DFT results

At the GGA-PBE level, the Sc-Ni-Bi compound Sc4Ni5Bi4 (P-43m) shows a magnetic moment per atom of 0.0 Bohr magnetons per atom.

According to r2SCAN linear response, Monte Carlo, the lithium iron selenide LiFeSe2 (I-42d) has an antiferromagnetic ordering temperature T_N from linear-response exchange parameters of 849 K.

According to r²SCAN, Mn2Co2Zn (R-3m) has a formation enthalpy of -0.1 eV atom⁻¹.

According to r2SCAN+U, the strontium iron scandium oxide SrFeScO4 (C2/m) has a ρ_calc of 4.98 g/cm3 and an energy relative to competing phases of 73 meV/atom.

At the r²SCAN level, MgPdCuAu (P4/nmm) shows a ρ_calc of 10.80 g/cm3, an energy relative to competing phases of 39 meV/atom, a cohesive energy (E_coh) of 3.68 eV atom⁻¹ and a density of states at the Fermi level of 0.26 per eV per atom.

According to r²SCAN, Ir2Cu3Au3Be4 (P4/mmm) has a magnetic moment per atom of 0.0 Bohr magnetons per atom.

According to r²SCAN, the silver aluminum sulfide AgAl5S8 (C2/m) has a mean atomic volume of 18 Å3/atom.

According to r2SCAN+rVV10, TlHfO2F (Pnma) has a magnetic moment per atom of 0.0 Bohr magnetons per atom.

According to r2SCANh, wakefieldite-(Nd) (NdVO4) (element: Li) (remark: 4f levels left out) has an average Li binding energy at interstitial sites of 1.52 eV atom⁻¹, an average open-circuit voltage (OCV) for Li insertion of 1.52 V, a volume expansion upon Li insertion of 4.2 %, a number of Li atoms inserted per formula unit of 1, a calculated E_g (Li-filled) of 2.21 eV and a maximum strain on full Li insertion of 1.7 %.

According to r2SCAN+U, FeB2O3F2 (Cmc21) has a formation enthalpy of -2.6 eV atom⁻¹.

According to r²SCAN, the Pa-Ir-Sn compound PaIrSn (F-43m) has a mean atomic volume of 24 Å3/atom.

According to r2SCAN+rVV10, the sodium copper fluoride Na4CuF5 (R-3m) has a ρ_calc of 3.30 g/cm3, an energy relative to competing phases of 47 meV/atom and a cohesive energy (E_coh) of 3.94 eV atom⁻¹.

According to r²SCAN, the cadmium manganese sulfide CdMnS2 (R3m) has a magnetic moment per atom of 0.0 Bohr magnetons per atom.

According to GGA-PBE, the zirconium tin sulfide ZrSnS4 (P2/m) has a formation enthalpy of -0.9 eV atom⁻¹.

According to r2SCAN+rVV10, the sodium lithium beryllium nitride NaLiBe2N2 (C2221) has a shear elastic modulus of 39 GPa and a Young's modulus (Y) of 98 GPa.

At the r²SCAN level, the hafnium iron nickel boride HfFeNi2B2 (Cmmm) shows a ρ_calc of 10.05 g/cm3, an energy relative to competing phases of 147 meV/atom, a cohesive energy (E_coh) of 5.90 eV atom⁻¹ and a density of states at the Fermi level of 0.43 per eV per atom.

According to r²SCAN, the potassium lanthanum silicide KLaSi (P63/mmc) has a ρ_calc of 3.93 g/cm3, an energy relative to competing phases of 223 meV/atom, a cohesive energy (E_coh) of 3.47 eV atom⁻¹ and a density of states at the Fermi level of 0.06 per eV per atom.

According to GGA-PBE, NaAlI2Cl2 (P3121) has a ρ_calc of 2.49 g/cm3, an energy relative to competing phases of 25 meV/atom and a cohesive energy (E_coh) of 2.95 eV atom⁻¹.

At the HSE level, RbSbAs (C2/m) shows a calculated smallest direct gap of 1.08 eV.

At the r²SCAN level, the tantalum iridium silicide TaIrSi (F-43m) shows a calculated smallest direct gap of 1.73 eV.

At the r²SCAN level, the lithium strontium arsenide LiSrAs (P4/nmm) shows a bulk modulus K of 43 GPa.

At the r2SCAN+rVV10 level, BaSr3SbI5 (P2/m) shows a calculated smallest direct gap of 1.45 eV.

According to r²SCAN, the manganese vanadium nitride MnV2N3 (P-62m) (spin polarization neglected) has a shear elastic modulus of 232 GPa and a Young's modulus (Y) of 573 GPa.

According to r2SCAN+U, the strontium cobalt rhodium oxide Sr2CoRhO6 (C2/m) has a largest local moment of 2.89 Bohr magnetons, a magnetization of 0.59 T, an abs(P(E_F)) of 100 % and an energy gain of the FM state over the most stable alternative spin configuration of 39 meV per magnetic atom.